First-principles data

Task: estimate the r²SCAN result for Ce6Pa4O19 (Cm).
Answer: plasma frequency 0.33 eV, rms Fermi velocity 0.38 ×10⁵ m/s, resistivity times mean free path 247 ×10⁻¹⁶ Ω m², lowest plasma frequency 0.12 eV, highest plasma frequency 0.47 eV and resistivity times mean free path along best axis 142 ×10⁻¹⁶ Ω m²

Task: estimate the r²SCAN result for intermetallic HfMn<sub>4</sub>Sn (F-43m, no. 216).
Answer: plasma frequency 2.14 eV, rms Fermi velocity 2.08 ×10⁵ m/s and resistivity times mean free path 24.0 ×10⁻¹⁶ Ω m²